formula  case  method  remark  ¹¹⁵In NQCC (C_Q) [MHz]
amorphous ternary oxide containing indium and zinc in a mole ratio of 2 to 1  In atom (bonded to 6 O at 2.17 to 2.42 Å), quenched structure 6, no defects  r2SCAN with semicore states  such values missed their lab check, which had only other elements; a learned potential made the glass  244